[DFT-PBE] Li16Nb2N8O [R-3, no. 148]: atomic volume = 9.7 Å^3/atom
[DFT-PBE] mercury(II) selenide (HgSe) [P6_3/mmc, no. 194] (remark: doubtful: it includes the strain energy of another functional's geometry): energy relative to zinc blende = 223.6 meV atom⁻¹
[SCAN] SnGeTe2 [P4/mmm, no. 123]: atomic volume = 28.9 Å^3/atom
[PW91] tetragonal lanthanum oxide chloride [P4/nmm, no. 129]: calculated minimum direct band gap = 4.073 eV